{"formula": "Li6Nd(BO3)3", "sg": "P2_1/c", "xc": "DFT-r2SCAN", "ΔE(VB1–VB2) [eV]": 0.01}
{"formula": "NaBS2O8", "sg": "P2/c", "xc": "DFT-r2SCAN", "ΔE(VB1–VB2) [eV]": 0.04}
{"formula": "V3Ni5Sb5", "sg": "C2", "xc": "DFT-r2SCAN", "ΔE(VB1–VB2) [eV]": 0.20}
{"formula": "CsYCdS3", "sg": "Cmcm", "xc": "r2SCAN+rVV10", "ΔE(VB1–VB2) [eV]": 0.00}
{"formula": "C6H2N2S2", "sg": "P-1", "xc": "r2SCAN+rVV10", "ΔE(VB1–VB2) [eV]": 0.13}
{"formula": "NaTbSeS", "sg": "R3m", "xc": "DFT-r2SCAN", "ΔE(VB1–VB2) [eV]": 0.00}
{"formula": "LuAl(BO3)2", "sg": "R-3", "xc": "DFT-r2SCAN", "ΔE(VB1–VB2) [eV]": 0.00}
{"formula": "Rb6InP3S14", "sg": "C2/c", "xc": "r2SCAN+rVV10", "ΔE(VB1–VB2) [eV]": 0.05}
{"formula": "BaNb2O6", "sg": "C2/m", "xc": "DFT-r2SCAN", "ΔE(VB1–VB2) [eV]": 0.08}
{"formula": "RbK2AgBr4", "sg": "Cmcm", "xc": "r2SCAN+rVV10", "ΔE(VB1–VB2) [eV]": 0.00}
{"formula": "Cs3BS3", "sg": "P2_1/c", "xc": "r2SCAN+rVV10", "ΔE(VB1–VB2) [eV]": 0.00}
{"formula": "BaInF5", "sg": "P2_1/c", "xc": "DFT-r2SCAN", "ΔE(VB1–VB2) [eV]": 0.00}